## Ni2VAl (Fm-3m), (211) surface plane, no spin
PBEsol results
electron work function: 4.38 eV

## HoPt8 (I4/mmm)
r2SCAN results
V/N: 16.0 Å³/atom

## TiW2O8 (C2/c)
HSE06 results
total magnetic moment per atom: 0.00 μB/atom

## SrPd2Zn3 (P6/mmm)
r2SCAN results
crystal density: 7.50 g/cm3
formation energy with respect to competing phases: -16 meV atom⁻¹
cohesion energy: 2.96 eV per atom
N(E_F): 0.42 per eV per atom

## zirconium(IV) silicate (ZrSiO4) (I41/amd), interstitial Li
r2SCAN results
binding energy for single-Li insertion: -1.20 eV
single-Li insertion potential: -1.20 V
ΔV_rel(Li_i): 8.4 Å3
total magnetic moment of the cell with one extra Li atom relative to the pristine cell: 0.99 μ_B

## silicon monotelluride (SiTe) (R3m)
r2SCAN results
V/N: 25.3 Å³/atom

## Sr2Rh2Ga (C2/c)
r2SCAN results
formation energy: -0.53 eV per atom

## Sm2O2Se (P-3m1)
r2SCAN+rVV10 results
crystal density: 7.42 g/cm3
formation energy with respect to competing phases: -121 meV atom⁻¹

## AgHgO2 (P-1)
r2SCAN results
V/N: 15.2 Å³/atom

## Hg3TeS2 (Cc), neutral Hg vacancy
r2SCAN+rVV10 results
total magnetic moment change ΔM upon vacancy formation: 0.00 μ_B

## SrPd5Sn3 (Cmcm), (021) surface
RPBE results
E_surf: 0.70 J/m²

## Zr6Rh7Ga16 (Fm-3m), (111) surface plane
r2SCAN results
E_surf: 1.58 J/m²

## Ag2TeBr6 (P21/c)
r2SCAN+rVV10 results
V/N: 27.7 Å³/atom

## Ba2VS4 (Pnma)
r2SCAN+rVV10 results
total magnetic moment per atom: 0.14 μB/atom

## Ti3Zn2N (P4132)
r2SCAN+rVV10 results
shear modulus μ: 109 GPa
Young's modulus: 267 GPa

## Be7HgSi8As4P12 (P1)
HSE06 results
calculated VBM–CBM gap: 1.44 eV